Calculated properties

singly negative NV defect in zinc-blende SiC with one tin atom in a side position and two in back positions at a strain of (+2%, +2%, −1%); r2SCAN energies of spin-polarised determinants; singlet energy relative to the triplet: 0.10 eV
Hf2Se [P-3m1]; r2SCAN+rVV10; V/N: 21 Å³/atom
magnesium boron nitride (Mg3BN3) [P4/mmm, tetragonal]; DFT-r2SCAN; mass density: 2.80 g/cm3; energy relative to the most stable decomposition products: 65 meV per atom; cohesive energy (E_coh): 4.66 eV per atom [experiment: Mg3BN3 (hexagonal, Mg3BN3(I), low-pressure phase, P63/mmc): density 2.39 g/cm³]
NV⁻ in 3C-SiC with cap Ge+Ge and back C at (−2, −2, −0.5)% strain; ΔSCF r2SCAN with Berry-phase dipoles; Stark difference dipole along z: 1.09 D